| crystal | space group | system | functional | remark | result |
|---|---|---|---|---|---|
| (11-1) AlCo2Pr2 surface | C2/c | - | RPBE | - | adsorption energy of whole N2 in RPBE -1.11 eV |
| EuGa14SiAs16 | I-42m | - | r²SCAN | the magnetic order is undecided | largest atomic moment 6.73 μB; magnetisation 0.11 T; lead of parallel spins over the best other order 0.0 meV per magnetic atom |
| (01-15) ZrSc2N2 surface | R-3m | - | r2SCAN+rVV10 | - | surface energy 1.67 J/m² |
| (113) NbTa3Si2 surface | Cmmm | - | r²SCAN | - | surface energy 2.67 J/m² |
| Al3Co9Ti4 | Pm-3m | H interstitial | r²SCAN | - | binding energy of one added H atom 0.03 eV; volume that one added H atom takes up 0.9 Å³; change of the cell's net moment with one H atom added -2.08 μB |
| HfAl2O5 | Cmcm | neutral O vacancy, O-rich | HSE06 | - | formation energy 6.20 eV |
| Au4Ta8N3 | P2/m | - | r²SCAN | - | formation energy -0.59 eV per atom |
| Ni8Cu3Ga4Ge4 | Amm2 | (001) surface, slab: large | r²SCAN | - | adsorption energy of H by r2SCAN -0.49 eV; adsorption energy of CH3 by r2SCAN 0.70 eV; adsorption energy of H less that of CH3 by r2SCAN -1.19 eV |
| Al7Zn5Os4Dy3 | P6_3/mmc | - | r²SCAN | - | formation energy -0.43 eV per atom |
| Sb8Te9 | R-3m | - | r2SCAN+rVV10 | - | shear modulus 21 GPa; Young's modulus 52 GPa |
| Bi5La3O8I4Cl4 | P4mm | - | r2SCAN+rVV10 | - | volume 21.9 Å³ per atom |
| SnGe2S5 | P4_12_12 | - | PBEsol | - | formation energy -0.34 eV per atom |